According to DFT-r2SCAN, the (C_Si–Si_C) defect complex in 4H-silicon carbide (P63mc, hexagonal) (4H polytype, charge +1, Cs symmetry, local vibrational mode: the 3rd highest of 5, mostly of atoms other than the defect's C and Si, in a phonon gap) (remark: its lab check passed, but had no case like this; less sure, as it changed much in a smaller cell) has a harmonic vibrational frequency shift on substituting ¹³C for the defect's ¹²C of -1.2 cm-1 and a harmonic isotopic shift Δν relative to ¹²C on ¹³C labeling of a single site 1.66 Å from the C of the defect of -8.1 cm-1.
According to r2SCAN+rVV10//rev-vdW-DF2, SiI adsorbed on Si-terminated TaSi2(10-12) precovered with 7.9 Si per nm² (1.53 nm² cell) (remark: the same calculation in rev-vdW-DF2 missed its lab check on clean surfaces; the surface itself rearranges) has a formation energy taking SiH4(g), HI(g) and H2(g) as reference states of -1.40 eV and a ΔΔE_ads vs. clean surface (positive = weaker binding) of 0.30 eV.
According to r2SCAN on HSE06 geometries, the (N_O–Sc_Zr) defect complex in baddeleyite (zirconium dioxide) (charge -1, spin 1/2, on the O site with 4 Zr at a mean 2.21 Å, about C1 symmetry, nucleus: O with 4 Zr at 2.14 to 2.32 Å, 2.63 Å from the atom with the most spin) (remark: this charge is never the stable one; in a test radical the isotropic part was over 25% off the all-electron value) has a ¹⁷O isotropic hyperfine coupling constant of -11.8 MHz and a ¹⁷O anisotropic HFCC A_aniso (A∥ = A_iso + 2A_aniso) of -4.84 MHz.
At the binary-encounter-Bethe (BEB) theory on G0W0 levels//ωB97X-D3(BJ) level, gaseous HfCl4(NHMe2) (name: tetrachloro(dimethylamine)hafnium) (remark: not checked against measurements) shows a 12 eV total electron ionisation (EI) cross-section of 0.308 Å², a 15 eV total electron ionisation (EI) cross-section of 3.56 Å², a 20 eV total electron ionisation (EI) cross-section of 9.86 Å², a 30 eV total electron ionisation (EI) cross-section of 18.4 Å², a 50 eV total electron ionisation (EI) cross-section of 25.0 Å² and a 70 eV total electron ionisation (EI) cross-section of 26.2 Å².
At the r2SCAN on HSE06 geometries level, the (F_O–N_O) defect complex in zircon-type ZrSiO4 (charge +1, spin 1/2, about Cs symmetry, nucleus: N with 1 Si at 1.74 Å and 2 Zr at 2.22 to 2.30 Å, part of the defect and with the most spin) (remark: in a test radical the isotropic part was over 25% off the all-electron value) shows an isotropic ¹⁴N hfcc of 48.0 MHz and a ¹⁴N anisotropic hyperfine constant b (A∥ = a + 2b) of 38.8 MHz.
At the RPBE level, diffusion of the pair of substitutional As and a vacancy on Si sites along the (211) twin boundary in C11b WSi2 (remark: not checked against measurements) shows a migration barrier along [1-20] of 1.61 eV, a migration barrier along [21-5] of 1.61 eV and a minimum migration barrier over directions, relative to the bulk value of 0.70 eV.
At the RPBE level, H diffusion along the coincidence interface of Cu(111) with Ta-terminated WC-type TaN(0001) (matched at 4:3 surface cells, rotated by 30°, TaN strained by -0.6% and -0.6%) (remark: the same calculation in r2SCAN missed its lab check; an idealized interface) shows a Q along [-101] (formation + migration) of 0.43 eV, a Q along [1-21] (formation + migration) of 0.43 eV, a change in diffusion activation energy from bulk to boundary (direction of lowest activation energy) of 0.12 eV and an activation energy in the easiest direction minus the bulk value, plus the segregation energy of -0.54 eV.
According to DFT-r2SCAN, wurtzite CdS, space group P6₃mc (No. 186), doped with Cl at 2.78% of the S sites (5.5×10^20 cm^-3) (non-SOC calculation, ordered array of charge-neutral dopants, undoped r2SCAN+rVV10 cell parameters) (remark: not checked against measurements) has an E_F − E_C (rigid-band approximation, undoped host at the same electron concentration) of 0.946 eV and a rigid-band density of states at the Fermi level of the undoped host at the same electron concentration of 1.3e+21 per eV per cm³.
According to DFT (LDA), cobalt replacing aluminum at a Σ5 (210)[001] symmetrical tilt boundary in CsCl-structured RuAl (GB solute coverage = 0.84 atoms nm⁻²) (remark: the functionals differ on the solute's moment) has a Co solute magnetic moment of 0.99 μB.
According to r2SCAN+rVV10, the reaction Me* → CH2* + H* (ligand's decomposition on a metal; following CH4 → Me* + H) on clean Ta(110) (cell cross-section 1.23 nm² parallel to the surface) has a zero-point energy difference between transition state and initial state of -0.14 eV and a zero-point correction to ΔE_rxn of -0.13 eV.
According to a mean-field microkinetic model on optB88-vdW//rev-vdW-DF2 (worse than guessing on published processes), an AB-type thermal ALD process for W on W(110) (A = W((CH3)3CN)2(N(CH3)2)2, B = HCOOH) (doses: 10 Pa for 2 s then 100 Pa for 10 s, with 5 s purges) (remark: this model missed its lab check; the model has no sink for the precursor's carbon, so any that stays limits growth; saturation is unsure, as dense layers rebuild the surface; no growth of W; that may be false, as this functional puts deposition too far uphill) has a net W GPC at 400 °C of 0.038 atoms/nm².
At the ωB97M-V//ωB97X-D3(BJ) (ωB97X-V for some structures) level, an intermediate in the gas-phase exchange of ligands between WO(CH3)3F and Al(CH3)3 to give WO(CH3)4 and Al(CH3)2F (singlet state, after bond formation but before bond cleavage) (remark: not checked against measurements) shows an enthalpy relative to the separated reactants at 298 K of -86.5 kJ/mol.
According to DFT-PBEsol, Ga randomly substituted for Ir in cubic iridium (Ir) (Fm-3m, cubic) (2.9 defects per 100 lattice sites) has a typical spacing from one gallium atom to the closest other gallium atom of 4.49 Å, a typical distance d(Ga–Ir) to the closest Ir atom of 2.69 Å and a typical spacing from one iridium atom to the closest other iridium atom of 2.70 Å.
At the DFT-HSE06 level, a regular Si-O bond near the interface of SiO2 on Si0.75Ge0.25(001) strained to Si (0.8 Å into the amorphous SiO2 from interface 1, total charge 0, reaction: Si-O + H2O → Si-OH + H-O) (remark: one path at one site in one model; the bonds that change differ from those named; not checked against measurements) shows an activation barrier in the forward direction of 2.04 eV, a backward barrier of 0.50 eV and an E_FS − E_IS of 1.54 eV.
At the DFT-r2SCAN level, HfO2:La (Pca2₁, 6.25% cation-site substitution, 1.56% of O sites vacant for charge balance) (lattice-matched to the polar phase's (001) plane under 0% biaxial strain, own minimum-energy orientation, cation disorder from a single Hf30La2O63 SQS) (remark: not checked against measurements) shows a total energy relative to the ferroelectric orthorhombic (Pca2_1) film of 0.0 meV per formula unit.
According to r2SCAN on HSE06 geometries, the (O_i–O_i) defect complex in cubic yttria (Ia-3, cubic) (charge -1, spin 1/2, about C1 symmetry, nucleus: O with 1 O at 2.22 Å and 4 Y at 2.26 to 2.39 Å, part of the defect and with the most spin) (remark: this charge is never the stable one; in a test radical the isotropic part was over 25% off the all-electron value) has a ¹⁷O isotropic hyperfine coupling constant of -89.9 MHz and a ¹⁷O anisotropic HFCC A_aniso (A∥ = A_iso + 2A_aniso) of -84.3 MHz.
At the DFT-r2SCAN level, Pd migration by the vacancy mechanism in Ti3SiC2 (P63/mmc) (on Si's site, paired with a vacancy of Si) (remark: not checked against measurements) shows a binding energy of the solute–vacancy pair (positive values mean binding) of -0.03 eV.
According to detailed balance with unit sticking on RPBE//rev-vdW-DF2, HCHO adsorbate on NiAl(100), Al-terminated (remark: the same calculation in rev-vdW-DF2 missed its lab check on binding energies) has a log10 of the rate constant for desorption in s⁻¹ at 200 °C of -3.5, a log10 of the rate constant for desorption in s⁻¹ at 300 °C of 0.1 and a log10 of the rate constant for desorption in s⁻¹ at 400 °C of 2.6.
According to r2SCAN on HSE06 geometries, interstitial Fe in zinc-blende GaAs (F-43m) (charge +1, spin 3/2, about C3v symmetry, nucleus: As with 4 Ga at 2.47 to 2.49 Å and 1 Fe at 2.88 Å, 2.88 Å from the atom with the most spin, mean of 3 alike) (remark: the isotropic part lacks core polarization; in a test radical the isotropic part was over 25% off the all-electron value) has a Fermi contact hyperfine constant of ⁷⁵As of 24.2 MHz and a ⁷⁵As anisotropic HFCC (A∥ − A_iso)/2 of -2.01 MHz.
According to r2SCAN+rVV10, wz-GaN:Zn,Ti with 16.7% Zn and 16.7% Ti as percentages of all cation sites ((0001) film under 0% biaxial strain, one quasirandom Ga32Zn8Ti8N48 supercell, lowest of the unconstrained polarization-reversal paths found, 48 f.u. reversed) (remark: not checked against measurements) has a ΔE_sw (switching barrier) of 99.1 meV per formula unit.
At the DD-PBE0 on r2SCAN geometries level, an interstitial metal atom, Pt, in a-SiN:H with hydrogen concentration of 20 at.% (ensemble mean over amorphous models, lowest-energy site in each) (remark: not checked against measurements; the glass is a bond-switching model; charge or spin leaves the guest in some cells) shows a trap level E_t − E_v (0/−) of 4.33 eV.
At the HSE06 ΔSCF on r2SCAN+rVV10 geometries level, an N atom (bonded to 2 C and Zr; one of 3 alike) of intact adsorbed Zr(NEtMe)4 on dried amorphous SiO2, with strained, exposed Si and 1.4 free OH per nm² (coverage 0.69 per nm²) (remark: not checked against measurements; one small patch, and a learned potential made the glass; the surface is metastable, as it has a lower form; at best metastable, as a reacted form is lower) shows a ΔE_B(N 1s) relative to N bound to 2 C and Zr in TEMAZr vapor of 0.60 eV.
According to rev-vdW-DF2, an ordered monolayer of the carboxylic acid C8H8O2 (R-COOH → RCOO* + H*, R = benzyl, H* on a surface anion) on bare GaN(10-10) (4.06 molecules per nm², 2 per cell) (remark: not checked against measurements) has an average reaction energy per adsorbate (uncoated surface and gas as reference, negative = favourable) of -3.49 eV and an energy change per unit area on reaction of the gas with the uncoated surface (negative if energy is released) of -14.1 eV/nm².
According to ωB97M-V/C-PCM//B3LYP-D4, In–N bond cleavage in In(NH2)2(NH3)-NHIn(NH2)2(NH3) (a cluster model of InN) by HCl in aqueous solution (pathway with the new ligand coordinating to the metal first, 3 additional explicit waters, preformed etchant complex at 1 mol/L) (remark: this method missed its lab check; includes the metal's uptake of water; the metal may hold too few waters; forms with a further bridge, which can be much lower, were left out) has a complexation free energy at 25 °C (reactant complex minus separated reactants) of -285.9 kJ/mol, a G(TS1) − G(separated reactants) for In–Cl formation at 25 °C of -268.6 kJ/mol, a relative Gibbs energy ΔG of the intermediate (bond uncleaved, incoming non-water group bound to the metal, 25 °C, separated reactants as zero) of -272.0 kJ/mol, a Gibbs free energy of TS2 (In–N bond cleavage) relative to the separated reactants at 25 °C of -215.7 kJ/mol and a relative Gibbs energy of the post-reaction complex (25 °C, separated reactants as zero) of -248.1 kJ/mol.